Simulation summary

When amorphous Sn50In36Al14 oxide is calculated with r²SCAN+rVV10 (remark: a learned potential made the glass), the volumetric mass density is 6.364 g/cc, the E-modulus is 123 GPa, the mean number of nearest neighbours around a cation is 5.75, the mean bond length ⟨d⟩ is 2.080 Å and the energy of formation is -1.95 eV atom⁻¹.
When a-Ge40As26Se34 is calculated with r²SCAN+rVV10 (remark: a learned potential made the glass), the volumetric mass density is 4.770 g/cc, the E-modulus is 35.1 GPa, the average coordination number Z is 3.11, the mean bond length ⟨d⟩ is 2.461 Å and the energy of formation is -0.0432 eV atom⁻¹.
We ran r²SCAN+rVV10 on amorphous 34.2Y2O3·65.8ZrO2 (remark: a learned potential made the glass) and found that its volumetric mass density is 5.301 g/cc, its E-modulus is 127 GPa, its mean number of nearest neighbours around a cation is 6.35, its mean bond length ⟨d⟩ is 2.214 Å and its energy of formation is -3.76 eV atom⁻¹.
When a-Si11.5Sb24Se64.5 is calculated with a learned potential, the volumetric mass density is 4.431 g/cc and the number density is 32.00 atoms/nm³.
When amorphous 89SiO2·11CaO is calculated with r²SCAN+rVV10 (remark: a learned potential made the glass), the volumetric mass density is 2.382 g/cc, the E-modulus is 65.2 GPa, the mean number of nearest neighbours around a cation is 4.15, the mean bond length ⟨d⟩ is 1.732 Å and the energy of formation is -3.00 eV atom⁻¹.
We ran r²SCAN+rVV10 on amorphous 56.2In2O3·29.7ZnO·14.1WO3 (remark: a learned potential made the glass) and found that its volumetric mass density is 6.703 g/cc, its E-modulus is 99.6 GPa, its mean number of nearest neighbours around a cation is 5.35, its mean bond length ⟨d⟩ is 2.109 Å and its energy of formation is -1.81 eV atom⁻¹.
When amorphous 54.6GeO2·22.7TiO2·19.6ZrO2·3.1Nb2O5 is calculated with r²SCAN+rVV10 (remark: a learned potential made the glass), the volumetric mass density is 4.175 g/cc, the E-modulus is 74.7 GPa, the mean number of nearest neighbours around a cation is 4.87, the mean bond length ⟨d⟩ is 1.895 Å and the energy of formation is -2.48 eV atom⁻¹.
When amorphous 38.9La2O3·61.1TiO2 is calculated with r²SCAN+rVV10 (remark: a learned potential made the glass), the volumetric mass density is 5.395 g/cc, the E-modulus is 90.1 GPa, the mean number of nearest neighbours around a cation is 6.43, the mean bond length ⟨d⟩ is 2.297 Å and the energy of formation is -3.62 eV atom⁻¹.
We ran r²SCAN+rVV10 on amorphous 73SiO2·27SrO (remark: a learned potential made the glass) and found that its volumetric mass density is 3.020 g/cc, its E-modulus is 61.6 GPa, its mean number of nearest neighbours around a cation is 4.75, its mean bond length ⟨d⟩ is 2.008 Å and its energy of formation is -3.08 eV atom⁻¹.
We ran r²SCAN+rVV10 on amorphous Sn79Si21 oxide (remark: a learned potential made the glass) and found that its volumetric mass density is 5.685 g/cc, its E-modulus is 110 GPa, its mean number of nearest neighbours around a cation is 5.47, its mean bond length ⟨d⟩ is 2.001 Å and its energy of formation is -1.95 eV atom⁻¹.
We ran r²SCAN+rVV10 on a-Ge22As26P14Se38 (remark: a learned potential made the glass) and found that its volumetric mass density is 4.292 g/cc, its E-modulus is 24.7 GPa, its average coordination number Z is 2.84, its mean bond length ⟨d⟩ is 2.403 Å and its energy of formation is -0.0353 eV atom⁻¹.
When a-Si0.57Al0.31Ca0.12O1.32N0.27 is calculated with r²SCAN+rVV10 (remark: a learned potential made the glass), the volumetric mass density is 2.712 g/cc, the E-modulus is 102 GPa, the mean number of nearest neighbours around a cation is 4.31, the mean bond length ⟨d⟩ is 1.822 Å and the energy of formation is -2.73 eV atom⁻¹.